Simulation summary

r²SCAN with HSE06 band edges run on La3In on ZnO(10-10) (remark: this method failed its lab check) finished: barrier height ΦBn = -0.36 eV, barrier height ΦBp = 2.86 eV